{"compound": "rhombohedral ordered K0.5Na0.5BaBr3", "space_group": "R3", "system": "+0.75% biaxial strain in the (0001) plane", "method": "r2SCAN", "relative change in the (0001) interplanar spacing [%]": -1.041}
{"compound": "3R-tungsten diselenide", "system": "-0.5% biaxial strain in the (0001) plane", "method": "rev-vdW-DF2", "relative change in the (0001) interplanar spacing [%]": 0.275}
{"compound": "trigonal CdSn2Se2Te", "space_group": "P3m1", "system": "+1.5% biaxial strain in the (0001) plane", "method": "r2SCAN", "relative change in the (0001) interplanar spacing [%]": -1.862}
{"compound": "trigonal ordered Ga0.5Al0.5As", "space_group": "P3m1", "system": "+0.5% biaxial strain in the (0001) plane", "method": "r2SCAN", "relative change in the (0001) interplanar spacing [%]": -0.192}
{"compound": "hexagonal NaCaLuH6", "space_group": "P-6", "system": "-0.5% biaxial strain in the (0001) plane", "method": "r2SCAN", "relative change in the (0001) interplanar spacing [%]": 0.161}
{"compound": "Ti2ZnN", "space_group": "P63/mmc", "system": "+2% biaxial strain in the (0001) plane", "method": "r2SCAN", "relative change in the (0001) interplanar spacing [%]": -1.004}
{"compound": "rhombohedral NbAgCo3Ni", "space_group": "R3m", "system": "+0.75% biaxial strain in the (0001) plane", "method": "r2SCAN", "relative change in the (0001) interplanar spacing [%]": -0.511}
{"compound": "hexagonal LaZnSi", "space_group": "P-6m2", "system": "+3% biaxial strain in the (0001) plane", "method": "r2SCAN", "relative change in the (0001) interplanar spacing [%]": -1.850}
{"compound": "trigonal ordered TiS0.5Se0.5Te", "space_group": "P3m1", "system": "-2.4% biaxial strain in the (0001) plane", "method": "r2SCAN+rVV10", "relative change in the (0001) interplanar spacing [%]": 1.284}
{"compound": "2H-barium nickelate", "space_group": "P63/mmc", "system": "+3% biaxial strain in the (0001) plane", "method": "r2SCAN", "relative change in the (0001) interplanar spacing [%]": -0.728}
{"compound": "trigonal Zn6S3Se2Te", "space_group": "P3m1", "system": "+1.5% biaxial strain in the (0001) plane", "method": "HSE06", "relative change in the (0001) interplanar spacing [%]": -0.865}
{"compound": "SrAlGaB2O7", "space_group": "R3", "system": "+3% biaxial strain in the (0001) plane", "method": "HSE06", "relative change in the (0001) interplanar spacing [%]": -2.428}